Computed values

* OH adsorbed on bare tetragonal W2N(001), of the β-Mo2N type, coverage 0.68 per nm², intact: RPBE (remark: the clean slab may have lower forms; the surface is metastable, as it has a lower form; a bond of the surface opens) shortest bond from adsorbate O to surface W 2.19 Å